Simulation summary

When Si vacancy in IrSi (space group Pnma) is calculated with PBEsol + transition-state theory with r²SCAN vibrations (remark: the same calculation in r2SCAN missed its lab check on diffusion in compounds; the perfect crystal would probably distort at 0 K; the crystal distorts easily, so it may depend on the cell), the log10 Dd ∥ b (defect diffusivity in cm²/s, T = 300 °C) is -12.7.
When the gas-phase ion-pair formation e⁻ + SnCl2(NCMe) → SnCl2⁻ + MeCN⁺ + e⁻ (NCMe: acetonitrile) is calculated with ωB97M-V//ωB97X-D3(BJ) (remark: not checked against measurements), the thermochemical onset at 0 K is 10.89 eV.
We ran binary-encounter-Bethe (BEB) theory on Hartree-Fock orbitals with an ωB97M-V threshold on gaseous BCl(NH3) (name: amminechloroboron) (remark: not checked against measurements) and found that its total electron ionization cross section at 8 eV is 0.237 Å², its total electron ionization cross section at 10 eV is 0.900 Å², its total electron ionization cross section at 12 eV is 1.46 Å², its total electron ionization cross section at 15 eV is 2.61 Å², its total electron ionization cross section at 20 eV is 4.38 Å² and its total electron ionization cross section at 30 eV is 6.86 Å².
When the etch step *GeF2 + HCl(g) → *GeF2-Cl + H (on 1 O) (HCl splitting its H-Cl bond) on fluorinated rutile GeO2(110), with 5.6 terminal F and 5.6 bridging F per nm² (at a site with one Ge that starts bonded to O at 1.84, O at 1.84, O at 1.86, O at 1.86, F at 1.92 and F at 1.92 Å, 1.07 nm² cell) is calculated with rev-vdW-DF2//r²SCAN+rVV10 (remark: not checked against measurements; sensitive to the slab's thickness), the reaction barrier measured from the adsorbed initial state is 2.38 eV and the TS energy relative to isolated reactants is 2.14 eV.
When Ir in an interstitial position in 4H-CSi (M_tot = 1 μ_B at q = 0, M_tot = 0 μ_B at q = -1) is calculated with HSE06 (remark: from an extrapolated curve; such barriers missed their lab check, and real ones can be far lower), the classical hole-capture energy barrier from the crossing of the configuration-coordinate curves, initial charge -1 is 1.95 eV.
When a 5-layer stack of BN in Ab Bc Cb Ac Ca stacking (stacking sequence read from the bottom up, capital letters denote anions) is calculated with LDA (remark: not checked against measurements), the interlayer distance between the facing atomic planes of layers 1 and 2 from the bottom is 3.227 angstrom, the interlayer distance between the facing atomic planes of layers 2 and 3 from the bottom is 3.260 angstrom, the interlayer distance between the facing atomic planes of layers 3 and 4 from the bottom is 3.229 angstrom and the interlayer distance between the facing atomic planes of layers 4 and 5 from the bottom is 3.247 angstrom.
We ran HSE06 on r²SCAN+rVV10 geometries on Gd in place of Hf paired with a vacancy of O at the 180° domain wall on (010) in polar orthorhombic (Pca21) Hf0.5Zr0.5O2 (with the tetragonal pattern reversed and the polar layers in register, which is locally Pbca, cations ordered in planes that alternate along c, charge +1, defect at (0, 0, 0) and (0.25, -0.25, 0.25) of the non-polar parent's cell, 3-fold O site, one defect per 53 Å² of wall, wall moving with oxygen crossing the cation plane) (remark: not checked against measurements; uncorrected for its images' field, which can attract the wall) and found that its energy barrier for the domain wall to step through the defect in the easier direction is 0.957 eV, its Ea for the wall step through the defect, harder direction is 1.076 eV, its largest overall uphill energy for the domain wall to get past the defect, easier of the two directions is 1.036 eV and its ΔE_barrier for the DW to pass the defect, overall, harder direction is 1.076 eV.
We ran transition-state theory on PBE0-D3(BJ) on r²SCAN+rVV10 geometries on one Xe atom in FSG (SiOF) with 7 at.% F (modeled as Si36F8O68) (remark: not checked against measurements; the glass is a bond-switching model; uncertain by an order of magnitude or more; a real film may be far more permeable) and found that its base-10 logarithm of the dilute-gas permeability P in mol/(m s Pa) at 25 °C, median across 5 cells is -39.6, its base-10 logarithm of the dilute-gas permeability P in mol/(m s Pa) at 200 °C, median across 5 cells is -30.3, its base-10 logarithm of the dilute-gas permeability P in mol/(m s Pa) at 400 °C, median across 5 cells is -25.5 and its base-10 logarithm of the dilute-gas permeability P in mol/(m s Pa) at 900 °C, median across 5 cells is -20.7.
When the aqueous oxidation of the Si-H bond of Si(NH2)3-H (a cluster model of hydrogen-rich nitride or polysilazane) by H2O2 (microsolvated by 3 additional H2O, etchant at 1 M, multistep oxidative route, not the lowest identified) is calculated with LC-ωPBE-D3(BJ)/SMD//B3LYP-D4 (remark: this method missed its lab check; the vibrations don't confirm a saddle), the activation free energy at 25 °C (largest rise from the reactants or any earlier minimum) is 99.8 kJ/mol.
When InGaZnO4 (R3m) with Si on 6.25% of the Zn sites (7.7×10²⁰ cm⁻³) (crystal with Ga and Zn in separate layers, periodic array of neutral dopants, at the undoped r2SCAN lattice, site symmetry m, no spin-orbit coupling) is calculated with LAK on r²SCAN geometries (remark: not checked against measurements), the Fermi level relative to the conduction band minimum in the rigid-band model of the undoped host with the same number of electrons is 1.387 eV and the rigid-band density of states at the Fermi level of the undoped host at the same electron concentration is 2.2e+21 per eV per cm³.
When the surface reaction TiCl4* → TiCl3* + Cl* on the Al-terminated γ-TiAl(110) surface is calculated with optB88-vdW//rev-vdW-DF2 (remark: the same calculation in rev-vdW-DF2 missed its lab check), the barrier height from the adsorbed reactant to the transition state is 0.57 eV and the transition-state energy referenced to the vapour-phase reactant is -1.93 eV.
When gaseous i-Si4H10 (name: isotetrasilane) is calculated with ωB97M-V//ωB97X-D3(BJ), the cation energy change on optimisation from the neutral molecule's geometry is -0.90 eV.
We ran r²SCAN-D4//PBE0-D3(BJ) on the gas-phase reaction InH2(NMe2) → InH + HNMe2 (remark: not checked against measurements) and found that its one-step enthalpic barrier at 298 K is 174.8 kJ/mol.
We ran ωB97M-V//ωB97X-D3(BJ) on the gas-phase dissociation Zr(NHMe)(OMe)3⁻ → Zr(OMe)3 + NHMe⁻ (remark: not checked against measurements; the ion is at best metastable) and found that its fragmentation energy at 0 K is 3.00 eV.
When LaOs4B4 (space group P42/n) (r2SCAN structure) is calculated with HSE06, the ⟨vF⟩ is 2.55 ×10⁵ m/s.
We ran r²SCAN-D4//ωB97X-D3(BJ) on the gas-phase EI fragmentation pathway TaH2F3 + e⁻ → TaHF3 + H⁺ + 2e⁻ (remark: not checked against measurements) and found that its thermochemical onset at 0 K is 16.44 eV.
We ran r²SCAN+rVV10 on the reaction Ru(tmm)(CO)3 → Ru(tmm)(CO)2* + CO (Ru(tmm)(CO)3 = tricarbonyl(trimethylenemethane)ruthenium) at a full inhibitor layer of butanethiol (bound by BuSH + OH* → C4H9S* + H2O; 2.7 per nm²) on amorphous TiO2 with 4.1 OH per nm² (1.46 nm² cell) (remark: one patch of a glass that a learned potential made) and found that its interatomic distance between the reacting ruthenium and oxygen atoms at the transition state is 2.65 angstrom and its interatomic distance between the reacting ruthenium and carbon atoms at the transition state is 2.80 angstrom.
When a W atom (in ClW; bonded to Cl, and to 4 Mo of the surface) of reacted WCl5 (split into ClW (on Mo) and 4 × Cl (on Mo)) on clean Mo(110) surface (θ = 0.89 nm⁻²) is calculated with r²SCAN+rVV10 (remark: other products may be lower), the bond distance R(W–Cl) is 2.29 angstrom, the shortest W–Mo bond length to the surface is 2.46 angstrom, the d_max(W–Mo) to the surface is 2.68 angstrom and the height z (z = 0 at the top heavy atom of the adsorbate-free surface) is 1.9 angstrom.
When the dissociative (e,2e) ionization of gas-phase ZrF2(OH)2 to OH⁺ and neutral ZrF2(OH) is calculated with PBE0-D3(BJ)//ωB97X-D3(BJ) (remark: not checked against measurements), the thermochemical onset at 0 K is 18.29 eV.
When interstitial H next to interstitial O in InGaZnO4 (space group P2/m) (Ga and Zn ordered in rows, charge 0, spin 1/2, about C1 symmetry, nucleus: Ga with 5 O at 1.84 to 2.17 Å, 3.58 Å from the atom with the most spin) is calculated with HSE06 (remark: this charge is never the stable one; the isotropic part lacks core polarization), the Fermi contact term for ⁶⁹Ga is -19.4 MHz and the Ga-69 dipolar hyperfine constant A_dip (A∥ = A_iso + 2A_dip) is 2.14 MHz.
We ran PW6B95-D3(BJ)//ωB97X-D3(BJ) on the gas-phase reaction MoOF4 + cyclo[NHSiH2NHSiH2] → MoO(NHSiH2NHSiH2F)F3 (second reactant: a molecular model of a silazane ring of two Si; surface modeled: silicon nitride) (remark: not checked against measurements; the new group bends back onto the metal, which a surface may not allow; a structure keeps a stray imaginary mode) and found that its ΔH_rxn at 298 K is -167.8 kJ/mol.
When Fe in an interstitial position in m-HfO2 (charge -1, spin 1/2, about C1 symmetry, nucleus: Fe with 4 O at 1.95 to 2.20 Å and 5 Hf at 2.55 to 2.74 Å, part of the defect and with the most spin) is calculated with HSE06 (remark: transition-metal guests' couplings missed their lab check; the orbital term is left out, and may be large), the isotropic hyperfine constant a of iron-57 is -34.4 MHz and the ⁵⁷Fe dipolar hyperfine parameter A_dip (A∥ = A_iso + 2A_dip) is -9.50 MHz.
We ran ωB97X-D3(BJ) on gaseous SiPhF3⁻ (doublet, anion of: trifluoro(phenyl)silane) (remark: the ion is at best metastable) and found that its Si(center)–C(ligand) distance is 1.762 angstrom, its Si(center)–F(ligand) distance is 1.621 angstrom, its C-Si-F bond angle (min.) is 114 deg, its maximum C-Si-F angle is 120 deg, its smallest angle subtended at silicon by two bonded fluorine atoms is 100 deg and its maximum F-Si-F angle is 106 deg.
When a C atom (in CH3O3S; bonded to 3 H and S) of reacted MeSO3H (split into CH3O3S (on Al) and H (on O)) on a-Al2O3 functionalized with OH at 7.2 groups/nm² (θ = 0.90 nm⁻²) is calculated with HSE06 ΔSCF on r²SCAN+rVV10 geometries (remark: its lab check passed, but had no case like this; one small patch, and a learned potential made the glass; the surface is metastable, as it has a lower form; other products may be lower), the C 1s XPS binding energy referred to the vacuum level of the surface before adsorption and calibrated to a single measured peak is 291.47 eV.